Calculated properties

Within r2SCAN, K<sub>2</sub>PCl<sub>5</sub> (I4mm) is found to have a static k value of 10.
YCdSi (yttrium cadmium silicide) (P-62m) was studied in PBEsol, where its mean atomic volume equals 21 A^3/atom.